the dissociation of adsorbed MoOF₃ into adsorbed MoOF₂ and F on O-precovered Mo(110) (10.7 O atoms per nm²) (supercell area of 1.12 nm²) was studied in harmonic transition-state theory on RPBE//rev-vdW-DF2 (remark: the layer rearranges into a higher form than its reference, and a lower one may exist; the layer has a lower arrangement that the search missed), where its base-10 logarithm of the forward reaction rate constant in s⁻¹ at 200 °C equals 2.6, its base-10 logarithm of the forward reaction rate constant in s⁻¹ at 300 °C equals 4.4 and its base-10 logarithm of the forward reaction rate constant in s⁻¹ at 400 °C equals 5.7.

Within harmonic transition-state theory on optB88-vdW//rev-vdW-DF2, the elementary step CH₃CH* + O* → CH₂CH* + OH* on Ru(101̄1) (remark: the same calculation in rev-vdW-DF2 missed its lab check on barriers) is found to have a log₁₀(k1/s⁻¹), forward step, per site with θ = 1 for each adsorbed reactant, T = 200 °C of -0.2, a log₁₀(k1/s⁻¹), forward step, per site with θ = 1 for each adsorbed reactant, T = 300 °C of 2.0, a log₁₀(k1/s⁻¹), forward step, per site with θ = 1 for each adsorbed reactant, T = 400 °C of 3.6 and a log10 of the reverse reaction rate per site in s⁻¹ at unit coverages and 300 °C of 5.3.